{"formula": "Ca2Pd2TeSeO12", "sg": "C2", "xc": "EV93", "m_e* [m_0]": 2.83}
{"formula": "CaSn2Br6", "sg": "C2/m", "case": "two-dimensional crystal, 3-layer-thick film", "xc": "HSE", "m_e* [m_0]": 0.43}
{"formula": "YMoN3", "sg": "P21/m", "xc": "optB86b-vdW", "m_e* [m_0]": 0.86}
{"formula": "Li9Sb2As", "sg": "Immm", "xc": "PBEsol+D3(BJ)", "m_e* [m_0]": 0.39}
{"formula": "ordered Mg0.4Cd0.2Zn0.4Se", "sg": "Imm2", "xc": "r²SCAN", "m_e* [m_0]": 0.16}
{"formula": "beta-TeI", "sg": "C2/m", "case": "sheet, 2 layers", "xc": "HSE06+D3(BJ)", "m_e* [m_0]": 0.34}
{"formula": "titanium(II) chloride", "sg": "R3m", "case": "two-dimensional crystal, 3-layer-thick film", "xc": "r2SCAN+rVV10", "m_e* [m_0]": 1.40}
{"formula": "Ga4Se3Te3", "sg": "Cm", "xc": "GGA-PBEsol", "m_e* [m_0]": 0.14}
{"formula": "Al2Si2O7", "sg": "C2/m", "xc": "r2SCAN+D3(BJ)", "m_e* [m_0]": 0.43}
{"formula": "ordered SrSe0.25Te0.75", "sg": "Cmmm", "xc": "GGA-PBEsol", "remark": "doubtful", "m_e* [m_0]": 0.34}
{"formula": "InRhF6", "sg": "C2/m", "case": "two-dimensional crystal, 2-layer-thick film", "xc": "rVV10", "m_e* [m_0]": 1.62}
{"formula": "Cs3RbLi2Sb2", "sg": "Pm", "xc": "GGA-PBEsol", "m_e* [m_0]": 0.18}